Simulation summary

Calculations on decomposition of adsorbed RuCl2(CO)3 to adsorbed RuCl2(CO)2 and adsorbed CO on Ru(0001) with 9.8 preadsorbed H atoms per nm² (slab cell with a surface area of 1.02 nm²) with harmonic transition-state theory on optB88-vdW//rev-vdW-DF2 (remark: the same calculation in rev-vdW-DF2 missed its lab check on clean surfaces' barriers; may be too fast, as any rise to the separated fragments isn't counted) yield a lg(k_fwd/s⁻¹) at 200 °C of 11.4, a lg(k_fwd/s⁻¹) at 300 °C of 11.6, a lg(k_fwd/s⁻¹) at 400 °C of 11.7 and a log10 of the reactive sticking coefficient at 300 °C, neglecting site blocking by the layer of 0.0.